Simulation summary

Q: What does r2SCAN+rVV10 give for the band of the Si-O stretch of O bonded to Ru and Si (one mode per cell) at the reacting site after the step O-H* + RuCpEt(CO)2 → O-Ru(C5H5)(CO)2* + C2H6 on SiO2(101) (α-cristobalite, 4.9 single silanols/nm²) (A_cell = 1.6 nm²) (remark: the product may have lower forms)?
A: The avg. bond length (stretching bonds) is 1.601 Å, the longitudinal Cartesian force constant between the bonded atoms is 29.4 eV/Å² and the weight of the assigned motion in the band is 79 %.